Computed values

Calculations on SnGe5Si5C in Cm with GFN1-xTB (tight binding) (remark: doubtful: it includes the strain energy of another functional's geometry) yield an energy of mixing from Sn6Si5C and Ge6Si5C in the Cm structure of -36.35 meV/atom.